mullite-type Bi2Ga4O9 | r²SCAN+rVV10 | E_f -1.9 eV/atom
rhombohedral RbScO2 [R-3m] | G0W0@r²SCAN (with r²SCAN's spin-orbit coupling added) | theoretical minimum direct band gap (G0W0+SOC) 6.19 eV | theoretical minimum direct gap minus fundamental gap from G0W0 with spin-orbit coupling 0.42 eV
orthorhombic BaHgS2 [Pmc2_1] | r²SCANh | theoretical E_gap 2.0 eV
orthorhombic SrCa2O3 [Immm] | r2SCAN | crystallographic density Dx 4.00 g/cc | decomposition energy (negative if stable) 30 meV/atom | cohesive energy 5.52 eV/atom
tetragonal Cs2K4Co2O5 [P4_2/mnm] | r²SCAN+rVV10 | bulk modulus 43 GPa
TaFeP [Pnma] | r2SCAN | E_f -0.7 eV/atom
orthorhombic GeS [Pnma] | r²SCAN+rVV10 | modulus of elasticity in shear 24 GPa | E-modulus 56 GPa
orthorhombic As2S5 [Fdd2] | HSE06 | theoretical E_gap 3.0 eV [experiment: As2S5 (amorphous): optical gap = 2.2 eV (optical absorption edge)]
tetragonal Mg2RuO4 [P4_122] | r2SCAN (remark: the magnetic order is undecided) | maximum on-site magnetic moment 1.23 μB | magnetization 0.31 T | ferromagnetic stabilization energy relative to the lowest competing magnetic order -3 meV per magnetic atom
pyrite-type MgSe2 [Pa-3], (100) surface | r²SCAN+rVV10 | VBM depth below vacuum 5.7 eV
rhombohedral CaC2O2N2 [R3c], (10-14) slab | r2SCAN | E_surf 0.5 J/m2
Heusler Pd2HfAl [Fm-3m] | r²SCAN, harmonic | lowest optical phonon frequency ω_opt(Γ) in r2SCAN (< 0 if imaginary) 74 cm-1 | r2SCAN frequency of the highest-lying Γ phonon before the LO-TO correction 238 cm-1 | lowest cell-doubling phonon frequency (r2SCAN, negative if imaginary) 36 cm-1 | most negative vibrational frequency with the r2SCAN meta-GGA (0 if all frequencies are real) 0 cm-1 | max. phonon freq. (r2SCAN) 266 cm-1 | average phonon frequency ⟨ω⟩ calculated with r2SCAN 134 cm-1